DFT results

When Ag₂Ga₄Al₃ (P1̄, no. 2) is calculated with DFT-r2SCAN, the nearest neighbours (Ag–Ga) is 2.65 Å and the nearest neighbours (Ga–Al) is 2.66 Å.
We ran DFT-r2SCAN on ordered W₀.₅Mo₀.₅Ge₂ (P4/mmm, no. 123) and found that its volume is 15.1 Å³/atom.
When Li₄CoFe₃(PO₄)₄ (Pm, no. 6) is calculated with r2SCAN+U shifted to the HSE06 gap, the refractive index at 589 nm (along b) is 1.72, the refractive index at 589 nm (at 10° from c) is 1.72 and the refractive index at 589 nm (at 10° from a) is 1.73.
We ran DFT-r2SCAN on In3Sn5 (Pmmm) and found that its formation energy is 0.15 eV/atom.